Computed values

## CsVBr3 (cesium vanadium bromide) in P63/mmc
LDA results
remark: not the ground state
magnetic moment: 0.45 μ_B/atom

## HfFe2C in Fm-3m
r2SCAN results
remark: doubtful
electronic density of states near the Fermi level (within about 0.2 eV): 0.045 states/eV per atom